Formula  Space group  System  Method  Average DOS within approximately ±0.2 eV of the Fermi level [states/eV per atom]
AgInGa2C2  P-3m1  at 3 GPa  GGA-PBEsol  0.264